Simulation summary

Zn2Pd6B (space group Fm-3m); PET-MAD-S 1.6 (machine-learned potential); volume: 14.1 A^3/atom
C14H18Cu2Cl4N2 (space group C2/m, #12); r2SCAN+D3(BJ); volume: 10.7 A^3/atom
Ag2TeCl6 (space group R-3, #148), ordered R-3 structure with 33% unlike-atom pairs; rev-vdW-DF2 (remark: doubtful: a label or description may not fit the structure that was computed); volume: 25.3 A^3/atom
CdIn4P4S (space group R3m, #160), biaxial ε∥ = +1%, (0001) plane; GGA-PBEsol; volume: 25.7 A^3/atom